DFT results

With r²SCAN+U+rVV10, we obtain for Sr3Co2O5Br2 (Imm2) a shear modulus of 36 GPa and a Young modulus of 88 GPa.
With r2SCAN meta-GGA, we obtain for ThB4C2 (I4/mmm) (no spin) a computed band gap of 0.00 eV.